Simulation summary

Compound	Case	Theory	Remark	Energy of reaction with all species adsorbed separately [eV]
Si2H6* → 2 SiH3* on Ni-precovered, Si-terminated NiSi2(111) (15.6 Ni nm⁻²)	supercell area of 1.15 nm²	optB88-vdW//rev-vdW-DF2	not checked against measurements; the surface itself rearranges; an adsorbate has partly split	-0.88
fragmentation SiH3SiH(a) → SiH3(a) + SiH(a) on (210)-oriented HfSi with silicon termination (axis convention b < c < a)	-	rev-vdW-DF2	not checked against measurements; an adsorbate has partly split	0.08